free-standing defect-free H-phase MoS2 monolayer with one Ru adatom, at 4% biaxial tensile strain
functional: HSE06+rVV10 on r²SCAN+rVV10 geometries
remark: not checked against measurements; assumes that the spin changes freely
E_b for penetration through the sheet, from the landing site: 0.95 eV
activation energy for penetration of the sheet from its lowest-energy site: 1.04 eV

one gallium atom on an unsupported, defect-free monolayer of 1T-ZrS2
functional: rev-vdW-DF2 on r²SCAN+rVV10 geometries
remark: not checked against measurements; may not be converged
E_b for penetration through the sheet, from the landing site: 4.17 eV